Simulation summary

compound & space group & functional & theoretical band gap [eV] \\
\hline
Ba1 Pd1 Te1 & P-6m2 & HSE06 & 0.61 \\
C14H18CoN12O8 & P-1 & HSE06 & 3.22 \\
Cl6 Gd1 K3 & P21/c & HSE06 & 6.61 \\
Fe3 O24 P6 Sn1 V2 & P1 & HSE06 & 0.51 \\
Ce1 Np5 S6 & C2/m & r2SCAN & 0.00 \\
Sr6MgZn5 & Cmmm & r2SCAN & 0.00 \\
Ag7 Mg1 Zn5 & Imm2 & r2SCAN & 0.00 \\
Ca3 Cu2 Zn1 & P4/mmm & r2SCAN & 0.00 \\